{"compound": "EtCp* + O* → cyclo[C(CHCH3)CHCHCHCH]* + OH* on Mo(110)", "method": "harmonic transition-state theory on r²SCAN+rVV10//rev-vdW-DF2", "remark": "the same calculation in rev-vdW-DF2 missed its lab check on barriers", "log10(kf/s⁻¹) at 200 °C, per site at unit coverages": 2.2, "log10(kf/s⁻¹) at 300 °C, per site at unit coverages": 4.1, "log10(kf/s⁻¹) at 400 °C, per site at unit coverages": 5.4, "log10 of the site-normalized backward rate constant in s⁻¹ at unit coverages, 300 °C": 7.4}
{"compound": "reaction Rh(CH2CHCHCH2)(Cp)* → Rh(CH2CHCCH2)(Cp)* + H* on Rh(211)", "method": "harmonic transition-state theory on r²SCAN+rVV10//rev-vdW-DF2", "remark": "the same calculation in rev-vdW-DF2 missed its lab check on barriers; the slab's lower magnetic state isn't used", "log10 k_fwd (s⁻¹) at 200 °C": 3.6, "log10 k_fwd (s⁻¹) at 300 °C": 5.2, "log10 k_fwd (s⁻¹) at 400 °C": 6.3, "log10 of the site-normalized backward rate constant in s⁻¹ at unit coverages, 300 °C": -2.8, "reactive sticking coefficient at 300 °C (log10)": 0.0}
{"compound": "the reaction Ru(dmpd)2* + O* → Ru(dmpd)* + CH3C(CH2)CHC(CH3)CH2O* on Ru(0001)", "system": "dmpd: 2,4-dimethylpentadienyl", "method": "harmonic transition-state theory on optB88-vdW//rev-vdW-DF2", "remark": "the same calculation in rev-vdW-DF2 missed its lab check on barriers; only an estimate, as no saddle converged", "log10(kf/s⁻¹) at 200 °C, per site at unit coverages": 4.0, "log10(kf/s⁻¹) at 300 °C, per site at unit coverages": 5.8, "log10(kf/s⁻¹) at 400 °C, per site at unit coverages": 7.1, "log10 of the site-normalized backward rate constant in s⁻¹ at unit coverages, 300 °C": -11.5}